Crystal & Space group & Case & Method & Formation energy [eV] \\
\hline
Zr3N2 & Immm & neutral Zr vacancy (site 1 of 2), 35-atom cell, Zr-rich & r²SCAN & 3.75 \\